Q: What does r2SCAN give for IrYLaO5 (Pnma, #62)?
A: The average volume per atom is 15 Å³/atom.

Task: estimate the r²SCAN+U result for VRuAl2O6 (P1, #1).
Answer: site magnetic moment (max.) 1.47 Bohr magnetons, magnetization 0.13 T, absolute value of the spin polarization at EF 100 % and ferromagnetic stabilization energy relative to the lowest competing magnetic order 10 meV per magnetic atom

Task: estimate the HSE06 result for B3O3N (R32).
Answer: computed smallest direct band-gap energy Eg,dir 5.99 eV

Task: estimate the r²SCAN+rVV10 result for Bi2Ir3Ta3 (P4/nmm, #129).
Answer: average volume per atom 21 Å³/atom

Q: What does r²SCAN+rVV10 give for Ti2O7S (C2, #5)?
A: The E_form is -2.6 eV/atom.

Q: What does r²SCAN+U give for Zn2FeScO5 (Pbam)?
A: The site magnetic moment (max.) is 3.84 Bohr magnetons, the magnetization is 0.00 T and the ferromagnetic stabilization energy relative to the lowest competing magnetic order is -149 meV per magnetic atom.

Task: estimate the r²SCAN+U result for Ru3TiO6 (P1, #1).
Answer: ρ_calc 7.12 g/cm3

Q: What does r²SCAN+rVV10 give for SnZnO (Cm, #8)?
A: The ρ_calc is 6.41 g/cm3, the decomposition energy ΔEd (compound minus competing phases) is 124 meV atom⁻¹, the atomisation energy per atom is 3.65 eV/atom and the total DOS at the Fermi energy is 0.16 per eV per atom.

Task: estimate the r2SCAN result for Ti4CN (P21/c).
Answer: E_form -1.1 eV/atom

Task: estimate the r²SCAN+rVV10 result for SnMgO (Pmma, #51).
Answer: average volume per atom 18 Å³/atom

Task: estimate the r2SCAN result for Sr6TiRu3VO18 (R3).
Answer: E_form -2.5 eV/atom

Task: estimate the r²SCAN+U result for RbTlFeCrVO9P (Pnma, #62).
Answer: average volume per atom 15 Å³/atom

Task: estimate the r²SCAN+rVV10 result for CuFeAsI (P2_1, #4).
Answer: site magnetic moment (max.) 2.72 Bohr magnetons, magnetization 0.00 T, absolute value of the spin polarization at EF 0.00 % and ferromagnetic stabilization energy relative to the lowest competing magnetic order -78 meV per magnetic atom

Q: What does r²SCAN+DMFT at 600 K with a fixed double counting, paramagnetic give for VLuGe (I4/mmm, #139) (double counting: fixed, bands: r2scan, kelvin: 600)?
A: The band gap of the paramagnetic state from DMFT is 0.0 eV, the DMFT mass enhancement is 1.20, the Sommerfeld coefficient γ per formula unit from DMFT is 9.5 mJ/(mol K²), the largest screened local moment along one axis from paramagnetic DMFT is 0.30 Bohr magnetons and the maximum root-mean-square z component of the instantaneous local moment in DMFT is 1.87 Bohr magnetons.

Q: What does r2SCAN give for Cu2Ba3O5 (Immm, #71)?
A: The net magnetization is 0.0 μB/atom.

Q: What does r2SCAN give for Ca3SiSe5 (R-3m, #166)?
A: The E_form is -1.6 eV/atom.

Task: estimate the r²SCAN with spin-orbit coupling result for Au2CaSrAs2 (Pnnm, #58).
Answer: energy gap at the r²SCAN level with spin–orbit interaction 0.00 eV

Task: estimate the diffusion Monte Carlo on cohesion (with LDA's fixed nodes, against r²SCAN) result for Mg4CN4 (Pnma, #62).
Answer: ΔE_coh (DMC − DFT) -0.10 eV/atom

Q: What does HSE06 give for Ti2Ba3S6 (I4/mmm, #139)?
A: The computed Eg is 0.7 eV.

Task: estimate the r2SCAN result for the (130) surface plane of Sc2Ca2O5 (Cmcm, #63).
Answer: ionization potential 4.3 eV

Task: estimate the r2SCAN result for TaTiTbN4 (P2_1/c, #14) (remark: 4f moments left out).
Answer: net magnetization 0.0 μB/atom

Task: estimate the G0W0 with the Bethe-Salpeter equation (from r²SCAN) result for C28H26O4N8S14 (P-1) (remark: estimated for the indirect exciton, with the direct one at 2.70 eV).
Answer: computed G0W0+BSE optical gap 2.39 eV

Task: estimate the r2SCAN result for WCsN2 (Fd-3m, #227).
Answer: ρ_calc 6.88 g/cm3, decomposition energy ΔEd (compound minus competing phases) 21 meV atom⁻¹ and total DOS at the Fermi energy 0.37 per eV per atom

Task: estimate the r2SCAN result for AlZr6Ge (P-1, #2) (NM calculation).
Answer: E_form -0.4 eV/atom

Task: estimate the r2SCAN result for CaZnHf2N4 (R-3m).
Answer: average volume per atom 12 Å³/atom

Task: estimate the r2SCAN result for HfZr3Re6Zn2 (P3m1).
Answer: E_form -0.4 eV/atom

Q: What does PBEsol give for Ti6Mn9Ga2Si (P6322)?
A: The compression modulus is 213 GPa.

Q: What does r2SCAN give for Cm6NiSb2 (P-6)?
A: The E_form is -0.6 eV/atom.

Q: What does r²SCAN+D4 give for Sb2As2Se3 (R-3m, #166)?
A: The E_form is -0.1 eV/atom.

Task: estimate the r²SCAN+rVV10 result for Ge3TaSb23Se43 (R3, #146).
Answer: average volume per atom 41 Å³/atom

Q: What does r2SCAN give for Co4Cu3O7 (R3m, #160)?
A: The ρ_calc is 6.40 g/cm3, the decomposition energy ΔEd (compound minus competing phases) is 49 meV atom⁻¹ and the atomisation energy per atom is 4.69 eV/atom.

Task: estimate the r2SCAN result for BiYSr2Se5 (C2/m, #12).
Answer: ρ_calc 5.04 g/cm3, decomposition energy ΔEd (compound minus competing phases) 17 meV atom⁻¹ and atomisation energy per atom 4.29 eV/atom